Calculated properties

Crystal & Functional & Shortest iridium-iridium distance [Å] \\
\hline
fcc Ir bicrystal boundary of Σ3 asymmetric tilt type, (331)∥(5 5 11), tilt axis [1-10] & r²SCAN & 2.60 \\